copper germanium telluride (space group Imm2) by optB86b-vdW -> near-Fermi-level density of states (DOS, window half-width ≈ 0.2 eV) 0.180 states/eV per atom
Sr2CaMg3 (space group P4/mmm) by HSE06 -> calculated E_gap 0.00 eV
lithium silver chloride Li3AgCl4 (space group R3m), -1% (0001) biaxial strain by r2SCAN (remark: without LO-TO splitting) -> ω_max(Γ) 426 cm-1
thallium gallium aluminum phosphide TlGa4AlP6 (space group P3m1) by GFN1-xTB (tight binding) -> Hill shear modulus 32.73 GPa, Hill-averaged Young's modulus 83.45 GPa, elastic stiffness constant C11 109.5 GPa, elastic stiffness constant C12 39.71 GPa, elastic stiffness constant C13 33.43 GPa, elastic stiffness constant C33 124.5 GPa
beryllium mercury telluride BeHg4Te5 (space group I-4) by HSE06 -> a 10.04 Å, c lattice constant 6.378 Å, crystallographic density Dx 7.488 g/cc, mean nearest-neighbour distance 2.644 Å
sodium lithium molybdenum fluoride Na2LiMoF6 (space group Fm-3m) by LDA (VWN) -> calculated E_gap 0.85 eV
NbPt (space group P4/mmm) by LDA (remark: without LO-TO splitting) -> ω_max(Γ) 197 cm-1
strontium titanium lead oxide Sr2TiPbO6 (space group C2/m) by PBEsol -> Debye temperature from elastic constants 431.8 K